{"compound": "orthorhombic Pd3AuW2", "space_group": "Pmm2, no. 25", "system": "+2.4% uniaxial strain parallel to [001]", "method": "r2SCAN", "lowest q = 0 optical phonon frequency ν_opt (minus sign if imaginary) [cm-1]": 71.64}
{"compound": "orthorhombic carborundum", "space_group": "Imm2, no. 44", "system": "external pressure of 4 GPa", "method": "GFN1-xTB (tight binding)", "lowest q = 0 optical phonon frequency ν_opt (minus sign if imaginary) [cm-1]": 292.4}
{"compound": "D022 Ni3V", "space_group": "I4/mmm, no. 139", "method": "HSEsol", "lowest q = 0 optical phonon frequency ν_opt (minus sign if imaginary) [cm-1]": 210.7}
{"compound": "Mo3Cr", "space_group": "Immm", "system": "+2% biaxial strain in the (001) plane, other dimensions held", "method": "r2SCAN", "lowest q = 0 optical phonon frequency ν_opt (minus sign if imaginary) [cm-1]": 127.6}
{"compound": "orthorhombic Al3CuAg2", "space_group": "Cmmm, no. 65", "method": "HSE12s", "lowest q = 0 optical phonon frequency ν_opt (minus sign if imaginary) [cm-1]": 67.65}
{"compound": "monoclinic MoBa3O6", "space_group": "C2/m, no. 12", "system": "(010) plane strained biaxially by +1%", "method": "r2SCAN", "lowest q = 0 optical phonon frequency ν_opt (minus sign if imaginary) [cm-1]": 74.33, "average high-frequency dielectric constant": 4.452, "isotropically averaged refractive index n(λ → ∞)": 2.110}
{"compound": "rhombohedral Al7PAs6", "space_group": "R3m, no. 160", "method": "r2SCAN", "lowest q = 0 optical phonon frequency ν_opt (minus sign if imaginary) [cm-1]": 43.85, "average lattice thermal conductivity at 300 K [W/(m K)]": 62.40, "basal-plane (⊥ c) lattice thermal conductivity at T = 300 K [W/(m K)]": 69.32, "lattice thermal conductivity in the c direction at 300 K [W/(m K)]": 48.58, "direction-averaged lattice contribution to the thermal conductivity at 300 K with every element isotopically pure [W/(m K)]": 62.40}
{"compound": "rhombohedral SrC6", "space_group": "R-3m, no. 166", "method": "HSEsol", "lowest q = 0 optical phonon frequency ν_opt (minus sign if imaginary) [cm-1]": 87.06}
{"compound": "monoclinic ordered SnS0.2Se0.8", "space_group": "C2/m, no. 12", "method": "PBEsol", "lowest q = 0 optical phonon frequency ν_opt (minus sign if imaginary) [cm-1]": 28.22}
{"compound": "Ge4SnSSe4", "space_group": "R3m", "method": "r2SCAN", "remark": "doubtful: it relaxed to a cell whose proportions differ from the given one's by over 8%", "lowest q = 0 optical phonon frequency ν_opt (minus sign if imaginary) [cm-1]": 34.81}
{"compound": "hexagonal GaPtSc", "space_group": "P6_3/mmc, no. 194", "system": "same cell size and shape as TiPtGa", "method": "PBEsol", "lowest q = 0 optical phonon frequency ν_opt (minus sign if imaginary) [cm-1]": 92.25}
{"compound": "SrZnO2", "space_group": "R-3m", "method": "r2SCAN", "lowest q = 0 optical phonon frequency ν_opt (minus sign if imaginary) [cm-1]": 118.4}
{"compound": "monoclinic TiNi", "system": "+2% uniaxial strain parallel to [100]", "method": "r2SCAN", "lowest q = 0 optical phonon frequency ν_opt (minus sign if imaginary) [cm-1]": 149.0}
{"compound": "orthorhombic sodium tetrathioarsenate", "space_group": "Pmn2_1, no. 31", "system": "same cell size and shape as Ag3AsS4", "method": "r2SCAN", "lowest q = 0 optical phonon frequency ν_opt (minus sign if imaginary) [cm-1]": 53.19}
{"compound": "rhombohedral Ga3B2P3Sb2", "space_group": "R3m, no. 160", "system": "(0001) plane strained biaxially by +0.5%", "method": "r2SCAN", "lowest q = 0 optical phonon frequency ν_opt (minus sign if imaginary) [cm-1]": 43.07}
{"compound": "tetragonal Ga2MgSiN4", "space_group": "I-42m, no. 121", "method": "r2SCAN", "lowest q = 0 optical phonon frequency ν_opt (minus sign if imaginary) [cm-1]": 212.1, "average high-frequency dielectric constant": 4.783, "isotropically averaged refractive index n(λ → ∞)": 2.187, "optical anisotropy Δn (n_e − n_o)": 0.017}
{"compound": "trigonal GeSi6C", "space_group": "P3m1, no. 156", "system": "+1.5% (0001) biaxial strain, out-of-plane dimension fixed", "method": "PET-MAD-S 1.6 (machine-learned potential)", "lowest q = 0 optical phonon frequency ν_opt (minus sign if imaginary) [cm-1]": 84.47}
{"compound": "Ga5Al3Sb4As4", "space_group": "Amm2", "system": "+3% uniaxial strain along [100]", "method": "PET-OMat-S (machine-learned potential)", "lowest q = 0 optical phonon frequency ν_opt (minus sign if imaginary) [cm-1]": 51.08}
{"compound": "CaSc2TiO6", "space_group": "R-3", "method": "HSE06", "lowest q = 0 optical phonon frequency ν_opt (minus sign if imaginary) [cm-1]": 163.6}
{"compound": "rhombohedral Ga3InP2As2", "space_group": "R3m, no. 160", "system": "strained +3.38% in shear between [0001] and [1-100]", "method": "r2SCAN", "lowest q = 0 optical phonon frequency ν_opt (minus sign if imaginary) [cm-1]": 43.40}
{"compound": "tetragonal PdMoNb", "space_group": "P4/nmm, no. 129", "system": "(001) plane strained biaxially by +2%", "method": "PBEsol", "lowest q = 0 optical phonon frequency ν_opt (minus sign if imaginary) [cm-1]": 97.33}
{"compound": "Ir4Fe", "space_group": "R-3m", "method": "PBEsol", "lowest q = 0 optical phonon frequency ν_opt (minus sign if imaginary) [cm-1]": 69.47}
{"compound": "CsInI2", "space_group": "C2/c", "method": "r2SCAN", "lowest q = 0 optical phonon frequency ν_opt (minus sign if imaginary) [cm-1]": 18.52, "average high-frequency dielectric constant": 3.695, "isotropically averaged refractive index n(λ → ∞)": 1.922}
{"compound": "CaRu2GeAs", "space_group": "I4mm", "system": "+0.5% biaxial strain in the (100) plane", "method": "HSE06", "lowest q = 0 optical phonon frequency ν_opt (minus sign if imaginary) [cm-1]": 148.7}
{"compound": "Sn2PtSe6", "space_group": "P-31m", "system": "+0.75% biaxial strain in the (0001) plane", "method": "rev-vdW-DF2", "lowest q = 0 optical phonon frequency ν_opt (minus sign if imaginary) [cm-1]": 50.66}
{"compound": "monoclinic Ti4BO", "space_group": "P2/m, no. 10", "method": "HSE06", "lowest q = 0 optical phonon frequency ν_opt (minus sign if imaginary) [cm-1]": 191.4}
{"compound": "hexagonal Ca4N2ClI", "space_group": "P-6m2, no. 187", "method": "PET-OMat-S (machine-learned potential)", "lowest q = 0 optical phonon frequency ν_opt (minus sign if imaginary) [cm-1]": 60.16}
{"compound": "orthorhombic ordered Ta0.5Nb0.5N", "space_group": "Pmc2_1, no. 26", "method": "PBEsol", "lowest q = 0 optical phonon frequency ν_opt (minus sign if imaginary) [cm-1]": 92.68}
{"compound": "rhombohedral Ge9Si5", "space_group": "R3m, no. 160", "method": "PBEsol", "lowest q = 0 optical phonon frequency ν_opt (minus sign if imaginary) [cm-1]": 41.26, "average lattice thermal conductivity at 300 K [W/(m K)]": 39.11, "basal-plane (⊥ c) lattice thermal conductivity at T = 300 K [W/(m K)]": 45.31, "lattice thermal conductivity in the c direction at 300 K [W/(m K)]": 26.70, "direction-averaged lattice contribution to the thermal conductivity at 300 K with every element isotopically pure [W/(m K)]": 44.49}
{"compound": "trigonal AlGaCu2O4", "space_group": "P-3m1, no. 164", "method": "r2SCAN", "lowest q = 0 optical phonon frequency ν_opt (minus sign if imaginary) [cm-1]": 51.17, "average lattice thermal conductivity at 300 K [W/(m K)]": 39.88, "basal-plane (⊥ c) lattice thermal conductivity at T = 300 K [W/(m K)]": 33.53, "lattice thermal conductivity in the c direction at 300 K [W/(m K)]": 52.59, "direction-averaged lattice contribution to the thermal conductivity at 300 K with every element isotopically pure [W/(m K)]": 40.53}
{"compound": "trigonal Ca2SrAs2", "space_group": "P-3m1, no. 164", "system": "(0001) plane strained biaxially by -2.4%", "method": "PBEsol", "lowest q = 0 optical phonon frequency ν_opt (minus sign if imaginary) [cm-1]": 96.50, "average high-frequency dielectric constant": 7.418, "isotropically averaged refractive index n(λ → ∞)": 2.724, "optical anisotropy Δn (n_e − n_o)": 0.085}
{"compound": "orthorhombic Zn5CdTe6", "space_group": "Pmm2, no. 25", "method": "r2SCAN", "lowest q = 0 optical phonon frequency ν_opt (minus sign if imaginary) [cm-1]": 34.30, "average lattice thermal conductivity at 300 K [W/(m K)]": 8.310, "direction-averaged lattice contribution to the thermal conductivity at 300 K with every element isotopically pure [W/(m K)]": 8.525}